First-principles data

formula; space group; system; functional; remark; theoretical energy gap [eV]
Ru2TaVO8; Imm2; -; hybrid DFT (HSE06); doubtful; 0.3
Mn9Si2Ge; #164; -; PBEsol+DMFT; -; 0.0
Ni3Ta2; #129; (100) facet, slab thickness = 9.4 Å; HSEsol; -; 0.0
W4VSi3; #140; (101) facet, slab thickness = 10.7 Å; HSE12s; -; 0.0
CdZnLi2Rb2Se4; #21; -; WC; -; 1.6
YMg2As2; #164; (10-11) facet, slab thickness = 13.1 Å; r2SCAN+D3(BJ)+SOC; -; 0.0
Ni4Co2Zr; #139; (101) facet, slab thickness = 3.7 Å; HISS; -; 0.0
TiHfSi; #189; (10-10) facet, slab thickness = 18.0 Å; hybrid DFT (HSE06); -; 0.0
CoV5; #65; -; hybrid DFT (HSE06); -; 0.0
TaZrSr2O6; #225; -; hybrid DFT (HSE06); -; 0.0
Pb4AsI5; C2/m; (010) surface, 8.9 Å film; LAK; -; 1.7
AuLa2; #62; (001) facet, slab thickness = 14.1 Å; SG4; -; 0.0
Cu2Co; #10; (001) facet, slab thickness = 6.2 Å; HSEsol; -; 0.0
In5Ag12Au2; -; slab cut parallel to the (100) plane, ~13 Å thick, indexed on the ordered crystal's axes, outermost In replaced by Pd; DFT (r2SCAN); -; 0.0
YCo2AlC; Cmcm; (100) surface, 7.6 Å film; DFT-PBEsol; -; 0.0
Lu2ZrO5; -; (001) film, about 11 Å thick (on the ordered crystal's own axes), with Sc for the outermost Lu; MS1; -; 3.8